With PBEsol, we obtain for an InPS2Se2(100) slab [C2, no. 5] (8.8 Å film) a mean distance to the nearest neighbour of 2.181 Å, a distance between the film's outermost nuclei of 8.516 Å and a shortest distance between two atoms of 2.043 Å.
Calculations on a TaNb2Mo3(110) slab [P4/mmm, no. 123] (9.0 Å film) with r2SCAN yield a mean distance to the nearest neighbour of 2.721 Å, a distance between the film's outermost nuclei of 6.725 Å and a shortest distance between two atoms of 2.700 Å.